MgHgSeTe (space group R3m), (11-20) surface, 4.4 Å film by PBE => calculated band gap E<sub>g</sub> 2.2 eV
ordered Ge<sub>0.75</sub>Si<sub>0.25</sub> (space group P2/m), phosphorus substituting for germanium (next to 3 Ge and 1 Si), 1 in every 24 substituted by PBE => substitutional energy 0.3 eV
ω-WB<sub>2</sub> by PBE => density of states within about 0.4 eV of the Fermi energy 0.275 states/eV per atom
Hf<sub>2</sub>Zr<sub>2</sub>CN<sub>3</sub> (space group R-3m), tantalum substituting for zirconium, 1 in every 8 substituted by rev-vdW-DF2 => density of states within about 0.4 eV of the Fermi energy 0.273 states/eV per atom
Ga<sub>4</sub>Al<sub>2</sub>N<sub>5</sub>P (space group P3m1), neutral gallium monovacancy (site 4 of 4), 36-atom supercell by PBEsol (remark: doubtful) => density of states within about 0.4 eV of the Fermi energy 0.182 states/eV per atom
PbFCl-type SrFI, isolated sheet, 2 layers thick by SevenNet-0+D3(BJ) (machine-learned potential) => cleaving energy 0.3 J/m2
In<sub>3</sub>PSb<sub>2</sub> (space group P3m1), (11-20) slab, slab thickness = 4.5 Å by PET-OMAD-S (machine-learned potential) => γ<sub>surf</sub> 0.4 J/m2
MgZnO2 (space group P3m1), (11-20) surface, 6.6 Å film by HSE06+D3(BJ) => calculated band gap E<sub>g</sub> 3.8 eV [lab value: Mg0.5Zn0.5O (alloy): band gap 4.5 eV (film)]
ordered Sn<sub>0.0625</sub>Si<sub>0.4375</sub>Ge<sub>0.5</sub> (space group P1), aluminum substituting for silicon (site 2 of 7), 1 in every 14 substituted by PBE => calculated width of the largest electronic gap close to E<sub>F</sub> 0.276 eV, calculated highest occupied to lowest unoccupied eigenvalue gap 0.000 eV
ThFe<sub>2</sub>CSi (space group Cmcm), neutral thorium monovacancy, relative to the pure elements, supercell of 30 atoms by PBEsol => energy of formation 5.4 eV
Ge<sub>2</sub>Sb<sub>2</sub>Te<sub>5</sub> (space group Cm), (010) slab, slab thickness = 12.0 Å by WC => calculated band gap E<sub>g</sub> 0.5 eV [lab value: bulk Ge2Sb2Te5 (hexagonal, P-3m1): optical gap 0.5 eV]
TaVO5 (space group P21/m), (010) surface, 7.4 Å film by HSE06 => VBM depth below vacuum 7.7 eV
HfHgO<sub>3</sub> (space group R32) by MACE-MPA-0 (machine-learned potential) => enthalpy of formation -2.3 eV per atom
HfSSe, neutral selenium monovacancy (site 1 of 3) in a sheet, 27-atom supercell by SCAN (remark: doubtful: the moment doesn't fit the electron count, so bands are partly filled on this k-mesh) => net spin magnetic moment per cell 0.504 μ_B, largest local spin magnetic moment μ<sub>spin</sub> 0.043 μ_B
Sr<sub>3</sub>P<sub>4</sub> (space group Fdd2), (010) slab, slab thickness = 4.3 Å by r2SCAN => VBM depth below vacuum 3.3 eV
B2 W<sub>0.5</sub>Mo<sub>0.5</sub> (space group Pm-3m), (110) slab, slab thickness = 4.5 Å by PET-MAD-S 1.6 (machine-learned potential) => γ<sub>surf</sub> 3.1 J/m2
MgO (space group Fm-3m), (110) surface, 10.4 Å film by PBEsol => VBM depth below vacuum 4.7 eV [lab value: MgO (Fm-3m): ionisation energy 6.7 eV (MIES)]
stannite Cu<sub>2</sub>CdGeSe<sub>4</sub> (space group I-42m), neutral cadmium monovacancy, 32-atom supercell by r2SCAN => mean outward displacement of first-shell atoms from the defect site -0.213 angstrom, maximum host-atom displacement 0.223 angstrom
Ti<sub>3</sub>NbN<sub>4</sub> (space group R-3m), (11-20) slab, slab thickness = 4.5 Å by WC => E<sub>vac</sub> − E<sub>F</sub> 3.2 eV
D022 NbAl<sub>3</sub> (space group I4/mmm), (100) slab, slab thickness = 7.7 Å by rVV10+SOC (remark: doubtful: it includes the strain energy of another functional's geometry) => γ<sub>surf</sub> 2.1 J/m2
LiPdAgIn (space group F-43m) by PBEsol => volume per atom 16 Å³/atom
HfZr3Se8 (space group P-3m1), sheet, 3 layers by PET-OMAD-S+D3(BJ) (machine-learned potential) => cleaving energy 0.8 J/m2
ordered Ge<sub>0.75</sub>Si<sub>0.25</sub>O<sub>2</sub> (space group C2/m) by HSE06 => calculated width of the largest electronic gap close to E<sub>F</sub> 4.245 eV, calculated highest occupied to lowest unoccupied eigenvalue gap 4.245 eV
ordered LiGa<sub>0.5</sub>Al<sub>0.5</sub>O<sub>2</sub> (space group C2/m) by LDA (remark: doubtful: it includes the strain energy of another functional's geometry) => enthalpy of formation -2.6 eV per atom